When the (110) surface plane of MgCN<sub>2</sub> (magnesium carbodiimide) (space group I-42d) (film 6.3 angstroms in thickness) is calculated with vdW-DF2, the electron affinity is 2.31 eV.

When the (100) surface plane of MgHf<sub>2</sub>In<sub>3</sub> (space group Cmmm) (film 8.3 angstroms in thickness) is calculated with BEEF-vdW, the density of states within about 0.2 eV of the Fermi level is 0.681 states/eV per atom.

When the (100) surface plane of UIrSi<sub>3</sub> (space group I4mm) (film 8.2 angstroms in thickness) is calculated with MS-PBEl, the work function is 4.09 eV.

We ran GGA-PBEsol on the (11-20) surface plane of HfAuAl (space group P-6m2) (film 6.6 angstroms in thickness) and found that its work function is 4.55 eV.

When sodium replacing calcium (Na<sub>Ca</sub>) in CaPtGe (space group P2<sub>1</sub>3) (1 out of 8) is calculated with MACE-MPA-0 (machine-learned potential), the substitution energy is 1.30 eV.

When InAl<sub>2</sub>BP<sub>4</sub> (space group Pm) is calculated with evGW0@PBEsol, the computed widest gap near the Fermi level is 1.215 eV and the computed gap between filled and empty levels is 1.215 eV.

When the (001) surface plane of Hf<sub>2</sub>Ta<sub>3</sub> (space group C2/m) (film 11.6 angstroms in thickness) is calculated with GGA-PBEsol, the density of states within about 0.2 eV of the Fermi level is 1.337 states/eV per atom.

We ran HSE on the (100) surface plane of Mn<sub>2</sub>Zr<sub>2</sub>CGe<sub>2</sub> (space group I4/mmm) (film 9.5 angstroms in thickness) and found that its work function is 4.01 eV.